Simulation summary

Formula & Space group & System & Functional & Remark & Result \\
\hline
SrCeCu2O4 & P2/m, No. 10 & temperature: 300, grain: 50 & Boltzmann equation in the hybrid HSE06 & - & mean lattice thermal conductivity at 300 K by the Boltzmann equation in HSE06 12.17 W/(m K); lattice thermal conductivity in its worst direction at 300 K by the Boltzmann equation in HSE06 9.00 W/(m K); ratio of the best direction's lattice thermal conductivity to the worst's at 300 K by the Boltzmann equation in HSE06 1.99; mean width of the phonons, as a share of their frequency, at 300 K by the Boltzmann equation in HSE06 2.16 %; share of the lattice thermal conductivity that is tunnelling between modes at 300 K by the Boltzmann equation in HSE06 1.48 %; mean lattice thermal conductivity in HSE06 at 300 K in grains of 50 nm 4.9 W/(m K) \\
In3Ge(PF6)3ClF & P1, No. 1 & - & r²SCAN & - & density 3.31 g/cm³; energy above competing phases 58 meV/atom; cohesive energy 3.94 eV/atom \\
Ba2LaGaTeSe4 & Ima2, No. 46 & gap: HSE06, wavelength: 248, period: 100, width: 30, height: 150 & r²SCAN with the gap of HSE06, with independent particles & - & film's refractive index n at 248 nm 2.95; film's extinction coefficient k at 248 nm 1.58 \\
SrSnAs2 & I-42d & - & HSE06+D3 & - & theoretical band gap 0.9 eV \\
Hf2As3 & P4/nmm, No. 129 & - & r²SCAN & - & energy of formation -0.9 eV per atom \\
LuS (lutetium monosulfide) & P-6m2, No. 187 & - & r²SCAN & - & spin polarisation of the current, negative for the minority spin 1 %; lowest plasma frequency of any direction 2.92 eV; highest plasma frequency of any direction 3.19 eV; resistivity times mean free path 29.8 10⁻¹⁶ Ω m²; resistivity times mean free path, along the best axis 26.7 10⁻¹⁶ Ω m²; resistivity times mean free path, along the worst axis 31.6 10⁻¹⁶ Ω m² \\
AuSbTe4 & P-3m1, No. 164 & wavelength: 633, thickness: 10 & r²SCAN+D4, for the best-conducting or the mean polarisation & above a zero of ε1 at 6.18 eV that is too damped to count & energy of the lowest plasmon for the best-conducting or the mean polarisation 16.69 eV \\
LiCaPdAgSb2 & R3m, No. 160 & - & r²SCAN+rVV10 & - & theoretical band gap 0.0 eV \\
ZnGa2ZrN4 & I-42m, No. 121 & - & r²SCAN & - & net moment 0.0 μB per atom \\
In2Ga2AsP3 & C2, No. 5 & - & r²SCAN & - & energy of formation -0.4 eV per atom \\
PbTi3O7 & R-3m, No. 166 & - & HSE06, of the electrons alone, at long wavelengths & - & birefringence 0.168; refractive index 2.455 \\
Tl3MnO3 & P-1, No. 2 & - & r²SCAN+U & - & volume 21 Å³ per atom \\
CaLa2PdAu5In3 & I-4m2, No. 119 & - & r²SCAN & - & density 10.83 g/cm³; energy above competing phases 73 meV/atom; cohesive energy 3.90 eV/atom; states at Fermi level 0.53 per eV per atom \\
W4Re3CN2 & P3m1, No. 156 & - & r²SCAN & - & bulk modulus 389 GPa \\
CuCrO2 (copper(I) chromite) & R-3m, No. 166 & start: r²SCAN & DFT (r²SCAN) & - & band gap of the r2SCAN run from which G0W0 starts 1.94 eV \\
Lu3AlO6 & Ia-3, No. 206 & - & r²SCAN & - & volume 13 Å³ per atom \\
PF3 (phosphorus(III) fluoride) & Pna2_1, No. 33 & - & r²SCAN+rVV10 & - & density 2.24 g/cm³; energy above competing phases 38 meV/atom; cohesive energy 4.04 eV/atom \\
SrAgTeF & P4/nmm, No. 129 & - & r²SCAN & - & energy of formation -2.2 eV per atom \\
BaTeF6 & P2_1, No. 4 & - & r²SCAN+rVV10 & - & bulk modulus 50 GPa \\
AgBSe2 & Pna2_1, No. 33 & - & r²SCAN & - & shear modulus 25 GPa; Young's modulus 68 GPa \\
AcVO4 & P21/c & - & HSE & - & theoretical band gap 5.3 eV \\
MgAl3Si6 & Pmma, No. 51 & - & r²SCAN & - & shear modulus 53 GPa; Young's modulus 132 GPa \\
Zr3RuC & P4/mmm, No. 123 & - & GGA-PBEsol & - & bulk modulus 180 GPa \\
Sc2WO6 & P321, No. 150 & - & HSE & - & theoretical least direct gap 4.75 eV; density 5.85 g/cm³; energy above competing phases 16 meV/atom \\
MgCu2HgSn2 & P-4m2 & - & r²SCAN & - & ratio of the second-greatest to the greatest of the three principal plasma energies 1; share of sunlight that a flat surface absorbs 27 %; transmittance of daylight through a film 10 nm thick 18 %; plasmonic quality −ε1/ε2 at 633 nm 0.71; reflectance at 633 nm 72 %; contrast of the reflectance between polarisations at 633 nm 8 points \\
MoRu3B4 & P-6m2 & - & r²SCAN & - & energy of formation -0.3 eV per atom \\
ZnAl & R-3m, No. 166 & - & r²SCAN & - & volume 15 Å³ per atom \\
Mg2SeS & R-3m & - & HSE & - & theoretical least direct gap 3.71 eV; theoretical band gap with spin-orbit coupling 2.75 eV \\
Cu2InGaO4 & P-3m1, No. 164 & - & r²SCAN & - & net moment 0.0 μB per atom \\
MgZnS2(102) slab & I-42d, No. 122 & - & r²SCAN & - & surface energy 0.6 J/m² \\
MgNbO3 & R3c, No. 161 & - & HSE & - & energy of formation -2.6 eV per atom \\
Au3TaTe4 & P-43m & - & r²SCAN+rVV10 & - & volume 30 Å³ per atom \\